Calculated properties

Within a learned potential, NaW2SbO8 (P1) (pair: Na Sb) is found to have a machine-learned potential energy difference, lowest competing ordering minus the given structure, in cells relaxed by that potential and not by DFT (smallest cells, or any size if clearly below that structure) of -6 meV/atom.